Hf6GaBi2 (P-62m), (10-10) surface, 13.1 Å film
functional: DFT (r2SCAN)
N(E) within ~0.2 eV of E$_F$: 0.840 states/eV per atom

TiAg, (101)-oriented slab, t ≈ 14 Å, outermost Ag atoms replaced with Au
functional: BLYP
work function φ: 3.76 eV

HfZrBr$_4$Cl$_2$ (C2, No. 5)
functional: TM
calculated electronic band gap: 0.00 eV

TiTa$_3$ (P4/mmm, No. 123), neutral tantalum vacancy defect (v$_{Ta}$) (next to 4 Ta and 4 Ti), supercell of 32 atoms, under titanium-rich conditions
functional: r2SCAN+SOC
remark: doubtful: it includes the strain energy of another functional's geometry
formation enthalpy: 2.61 eV

ZrSnS$_4$ (Pmc2$_1$, No. 26), freestanding sheet, 1L nanosheet
functional: HLE17
calculated E$_g$ (direct): 1.217 eV

YSc6GaN8 (Pmm2), P substituting for N (site 4 of 8), 1 in 16
functional: hybrid DFT (HSE06)
calculated largest spacing between adjacent energy levels near the Fermi level: 0.703 eV
calculated ε(lowest unoccupied) − ε(highest occupied): 0.703 eV

FePt$_5$Zn$_4$ (P4/mmm, No. 123), (110) face, 4.0 Å slab
functional: DFT (r2SCAN)
net spin moment: 0.37 Bohr magnetons per atom

GeSi$_{12}$C$_3$ (P1, No. 1), neutral silicon vacancy defect (v$_{Si}$) (site 9 of 12), 32 atoms per supercell
functional: r2SCAN+SOC
N(E) within ~0.4 eV of E$_F$: 0.161 states/eV per atom

hexagonal zirconium monoxide, antimony atom occupying a zirconium lattice site (Sb$_{Zr}$) (6-fold site), dopant: Sb, 16.7%
functional: MN12-L
N(E) within ~0.4 eV of E$_F$: 0.256 states/eV per atom

Nb$_3$TiC$_2$Ge$_2$ (P3m1, No. 156), (11$\bar{2}$0) face, 7.9 Å slab
functional: DFT (r2SCAN)
N(E) within ~0.2 eV of E$_F$: 0.489 states/eV per atom

Ta2WB2 (P4/mbm), (100) surface, 18.2 Å film
functional: DFT (r2SCAN)
N(E) within ~0.2 eV of E$_F$: 0.346 states/eV per atom

ZrPo (P6$_3$/mmc, No. 194), (10$\bar{1}$0) face, 6.5 Å slab
functional: DFT (r2SCAN)
γ$_{surf}$: 0.18 J/m2